Simulation summary

Within DFT-PBEsol, the band of the Si-O stretch of O bonded to Mo and Si (mixed with the Si-O stretch of OH bonded to Si; Mo-O stretch of O bonded to Mo and Si; one mode per cell) at the reacting site after the step O-MoCl4* + N2H4 → O-MoCl3(NHNH2)* + HCl (earlier: MoCl5 binds at O-H and loses Cl as HCl) on α-cristobalite SiO2(101) with 4.9 single silanols per nm² (1.6 nm² cell) (remark: the product may have lower forms) is found to have a bond length averaged over the stretching bonds of 1.636 angstrom.